Within r²SCAN+rVV10, SiH2Cl2 on an initially clean, non-crystalline InGaZnO4 surface (0.86 intact molecules per nm²) (remark: one small patch, and a learned potential made the glass; at best metastable, as a reacted form is lower in r2SCAN+rVV10) is found to have a deformation energy of the surface of 0.07 eV, a deformation energy of the adsorbate of 0.07 eV, an interaction energy of the deformed adsorbate and surface of -1.12 eV, a nonlocal dispersion term of the adsorption energy of -0.31 eV, a zero-point energy change on adsorption of 0.02 eV and a highest harmonic wavenumber of the adsorbate of 2351 cm-1. An O atom (neighbours Ga at 1.86 Å (which has 4 O), Ga at 1.92 Å (5 O), Zn at 1.97 Å (4 O)) in amorphous InGaZnO_x (In/Ga/Zn molar ratio 2/1/2) (quenched sample no. 1, free of defects, convolved with a 1 eV broadening function, energies calibrated on the observed peak of ZnO) was studied in r²SCAN with a full core hole (remark: not checked against measurements; a learned potential made the glass), where its peak cross-section of the O K-edge absorption (the only peak) equals 1.29 Mb. the aqueous cleavage of the Si-N bond of Si(SiH3)(NH2)2-NHSiH3 (a cluster model of silicon-rich nitride) by acid hydrolysis with H3O⁺ (3 further explicit waters, etchant at 1 mol/L, associative path) was studied in ωB97M-V/C-PCM//B3LYP-D4 (remark: this method missed its lab check), where its Gibbs energy of the reactant complex relative to the separated reactants (25 °C) equals -17.4 kJ/mol, its Gibbs energy of the first transition state relative to the separated reactants (Si-O forms, 25 °C) equals -3.7 kJ/mol, its Gibbs energy of the first intermediate relative to the separated reactants (adduct, 25 °C) equals -16.3 kJ/mol, its Gibbs energy of the second intermediate relative to the separated reactants (adduct, 25 °C) equals 9.2 kJ/mol, its Gibbs energy of the third intermediate relative to the separated reactants (adduct, 25 °C) equals -46.9 kJ/mol and its Gibbs energy of the product complex relative to the separated reactants (25 °C) equals -99.8 kJ/mol. Within harmonic transition-state theory on rev-vdW-DF2, the reaction Ta(NH2)* → Ta* + NH2* on N-terminated ε-TaN(10-11) (remark: this method missed its lab check on barriers) is found to have a log10 of the forward rate constant in s⁻¹ (200 °C) of 2.5, a log10 of the forward rate constant in s⁻¹ (300 °C) of 4.4, a log10 of the forward rate constant in s⁻¹ (400 °C) of 5.6 and a log10 of the backward rate constant in s⁻¹ (300 °C, per site at unit coverages) of 6.1.